DFT results

Formula	Symmetry	Method	Hyperbolic window width [eV]	Mean ε2 over 800–2500 nm (interband only, no Drude term)
Sr2Rh4PtB4	Fmmm	r2SCAN	0.00	26
SrPd4Sn2	P4_2/mnm	r2SCAN	0.00	37
Ca8AuGa2	C2/m	r2SCAN	0.00	34
Pd3SbAs	C2/m	r2SCAN	0.00	48
Sc4Ir2PtZn	R-3m	r2SCAN	0.00	50
Ca3PdCu8	R3m	r2SCAN	0.00	44
MgPt2Zn	P4/mmm	r2SCAN	0.00	24
Ca2Mg2Cu	Cmc2_1	r2SCAN	0.00	51
Ti2MoRh	P4/mmm	r2SCAN	0.00	45
Ba2CaPt4Sn3	P-4m2	r2SCAN	0.00	30
YThAl6	P-6m2	r2SCAN	0.00	51
Ca2RhIr3Sn4	P-4m2	r2SCAN	0.00	43
PdPt5Zn6	P2/m	r2SCAN	0.00	15
FeRhPd2	P4mm	r2SCAN	0.00	49
Sc4Rh3Au	P4/mmm	r2SCAN	0.00	34
Sr2AuIn7	P4mm	r2SCAN	0.00	30